Computed values

When In4GaP3Bi2 [Imm2] is calculated with AM05, the density of states within about 0.2 eV of the Fermi energy is 0.086 states/eV per atom. We ran BEEF-vdW on Pd2AgCu3 [P4/mmm, no. 123] and found that its V/N is 14.5 Å3/atom. When Pb2LaTaO6 [R-3, no. 148] is calculated with r2SCAN (remark: without LO-TO splitting), the maximum zone-center phonon frequency (no LO-TO splitting) is 763 cm^-1. When RbNaMg2As2 [P4mm, no. 99] (lattice parameters set to KNaMg2As2 values) is calculated with r2SCAN, the mean nearest-neighbour (NN) spacing is 2.884 Å and the average distance from the Rb site to its 13 nearest neighbors is 3.580 Å. When half-Heusler ZrRhBi (+2% (001) biaxial strain, out-of-plane dimension fixed) is calculated with PBEsol (remark: doubtful), the static εr is 27.4. We ran r2SCAN on InCuSb2 [P2/m] (on the lattice of InAuSb2) and found that its density of states within about 0.2 eV of the Fermi energy is 0.472 states/eV per atom, its Drude plasma energy ħω_p averaged over directions is 6.188 eV and its directionally averaged resistivity–mean free path product is 12.10 10⁻¹⁶ Ω m². When KC2O2 [C2/m, no. 12] is calculated with PBEsol, the V/N is 16.2 Å3/atom. When TaNb2 [Cmmm, no. 65] is calculated with PBEsol, the compression modulus is 191 GPa. When In2GaP3 [P3m1] is calculated with r2SCAN, the unit cell dimension a is 4.068 Å, the unit cell dimension c is 10.00 Å, the calculated density is 4.546 g/cc, the mean nearest-neighbour (NN) spacing is 2.455 Å, the shortest Ga–neighbor distance in the first coordination shell is 2.356 Å and the longest Ga–X distance (X = first-shell neighbor) is 2.455 Å. We ran r2SCAN on Ca2SiGeO6 [Fm-3m, no. 225] and found that its lowest zone-center optical phonon frequency (negative if imaginary) is -174.4 cm^-1, its average ε∞ is 3.709, its orientationally averaged refractive index in the long-wavelength limit is 1.926 and its optical anisotropy Δn (ne − no) is 0.000. When FeBi2 [Pnnm, no. 58] is calculated with PBEsol (remark: doubtful: it relaxed to a cell whose proportions differ from the given one's by over 8%), the computed VBM–CBM gap is 0.00 eV. When Y2O2Te (yttrium oxytelluride) [I4/mmm, no. 139] (-0.8% strain applied along the [100] axis) is calculated with PBEsol, the V/N is 18.5 Å3/atom. We ran r2SCAN+rVV10 on WCo2Cu [I4/mmm] and found that its V/N is 11.6 Å3/atom. When Ce6Ga2ON [Fm-3m, no. 225] is calculated with MACE-MPA-0 (machine-learned potential), the compression modulus is 71 GPa. We ran rVV10 on SnPbSi2Te6 [P312, no. 149] and found that its heat of formation is -0.14 eV per atom. We ran PET-OMAD-S (machine-learned potential) on Pt3Al [I4/mcm, no. 140] and found that its V/N is 14.5 Å3/atom. When MAX-phase Ti2AlN is calculated with MACE-MPA-0 (machine-learned potential), the V/N is 13.2 Å3/atom. When MgGeP2O8 [C2/m, no. 12] is calculated with LDA, the V/N is 10.2 Å3/atom. We ran PBEsol+DMFT on VPb2I6 [C2/m, no. 12] and found that its maximum long-time d-shell magnetic moment in the paramagnetic phase is 3.010 μ_B and its max. d-shell μ_inst is 3.090 μ_B. We ran HSE06 on TiAgAl5 [P4/mmm] (remark: doubtful: it includes the strain energy of another functional's geometry) and found that its heat of formation is -0.12 eV per atom. We ran MACE-MPA-0 (machine-learned potential) on LiIn3Mn4Sn4 [I4mm, no. 107] and found that its arithmetic mean of the Voigt and Reuss shear moduli is 17.65 GPa, its polycrystalline Young's modulus (Hill) is 46.62 GPa, its highest Γ-point phonon frequency of the simulation cell is 332.9 cm^-1, its Voigt-Reuss-Hill Poisson ratio ν_VRH is 0.321, its speed of sound (longitudinal, polycrystalline) is 3.126 km/s and its transverse wave speed cT in a polycrystalline solid is 1.606 km/s. In the lab, unstrained BaTiO3 (P4mm) shows an electronic permittivity of 5.8 (from n squared). In the lab, unstrained BaTiO3 (perovskite, P4mm) shows a refractive index of 2.4. When tetragonal barium titanate (-1.6% biaxial strain parallel to (110)) is calculated with PBEsol, the lowest zone-center optical phonon frequency (negative if imaginary) is -110.7 cm^-1, the average ε∞ is 6.408 and the orientationally averaged refractive index in the long-wavelength limit is 2.531. When hexagonal CsMgCl3 [P63/mmc] is calculated with PBEsol, the elastic stiffness constant C33 is 54.99 GPa, the elastic stiffness constant C44 is 2.56 GPa, the Voigt-Reuss-Hill Poisson ratio ν_VRH is 0.312, the speed of sound (longitudinal, polycrystalline) is 2.846 km/s, the transverse wave speed cT in a polycrystalline solid is 1.487 km/s and the Debye temperature from elastic wave velocities is 164.0 K. We ran MS1 on hcp Zn [P63/mmc] (started as hcp) and found that its density of states within about 0.2 eV of the Fermi energy is 0.180 states/eV per atom and its Fermi-surface average of vF is 15.10 10⁵ m/s.